{"formula": "C14H14INO", "sg": "P2_1", "xc": "r2SCAN+rVV10", "electron occupation of the 2p subshell per carbon atom": 2.8, "C 2p-band center vs. VBM (occupied states) [eV]": -5.11, "electron occupation of the 1s subshell per hydrogen atom": 0.7, "H 1s-band center vs. VBM (occupied states) [eV]": -5.89, "electron occupation of the 2p subshell per oxygen atom": 4.6, "O 2p-band center vs. VBM (occupied states) [eV]": -4.45}
{"formula": "Fr2CrCl5·4H2O", "sg": "C2/c", "xc": "r2SCAN+U", "site-resolved magnetic moment (Cr) [Bohr magnetons]": 2.47}
{"formula": "Zr2Si2TeS", "sg": "P4mm", "xc": "r2SCAN", "avg. Bader charge (Zr) [e]": 1.68, "avg. Bader charge (Si) [e]": -0.63, "avg. Bader charge (Te) [e]": -0.91, "avg. Bader charge (S) [e]": -1.21}
{"formula": "calcium scandium sulfide (Ca2Sc3S6)", "sg": "C2/m", "xc": "r2SCAN", "remark": "metallic, and in good metals electrons carry most of the heat", "K/μ": 1.46, "longitudinal sound velocity [km s⁻¹]": 6.69, "shear sound velocity [km s⁻¹]": 4.00, "average sound velocity [km s⁻¹]": 4.43, "Debye temperature θD [K]": 474, "κ_min [W/mK]": 1.1}
{"formula": "Sm-Ga compound SmGa6", "sg": "P4/nbm", "xc": "r2SCAN", "avg. Bader vol. (Sm) [Å^3]": 19.8, "avg. Bader vol. (Ga) [Å^3]": 19.2}
{"formula": "CFC-12", "sg": "Fdd2", "xc": "r2SCAN+rVV10", "elastic stiffness constant C44 [GPa]": 5.5, "elastic stiffness constant C55 [GPa]": 3.8, "elastic stiffness constant C66 [GPa]": 3.3}
{"formula": "copper arsenide (CuAs10)", "sg": "P-1", "xc": "r2SCAN+rVV10", "avg. Bader charge (Cu) [e]": 0.22, "avg. Bader charge (As) [e]": -0.02}
{"formula": "radium gallium bromide (RaGa2Br8)", "sg": "C2/m", "xc": "r2SCAN+rVV10 shifted to the HSE06 gap", "direct optical absorption onset E_onset at 1 μm⁻¹ [eV]": 4.43, "calculated offset of the absorption onset above the band gap [eV]": 0.19, "direct optical absorption onset E_onset at 10 μm⁻¹ [eV]": 4.96, "direct absorption coefficient at 589 nm [per μm]": 0.00, "ideal solar cell efficiency for a 0.5 μm thick absorber with direct absorption only [%]": 0.0}